{"compound": "trigonal yttrium indium nitride (Y₉In₃N₂)", "space_group": "P-3m1, #164", "system": "Sn incorporated on the In sublattice (Sn_{In}) (site 2 of 2), substituted fraction x = 1/6", "method": "SCAN+rVV10", "remark": "doubtful: it includes the strain energy of another functional's geometry", "substitution energy [eV]": -0.18}
{"compound": "orthorhombic ordered Hf₀.₂₅Zr₀.₇₅Bi", "space_group": "Pmmn, #59", "system": "neutral Hf-on-Zr antisite (Hf_{Zr}) (next to 6 Bi, 2 Hf and 2 Zr), simulation box of 32 atoms", "method": "DFT (r2SCAN)", "near-Fermi-level density of states (DOS, window half-width ≈ 0.4 eV) [states/eV per atom]": 0.549}
{"compound": "Sr8Ag", "space_group": "I4/mmm", "system": "(001) surface, 6.6 Å film", "method": "HISS", "theoretical band gap [eV]": 0.00}
{"compound": "orthorhombic InGa₄AsSb₄", "space_group": "Imm2, #44", "system": "(100)-oriented surface, 8.7 Å thick film", "method": "BEEF-vdW", "EA [eV]": 4.17}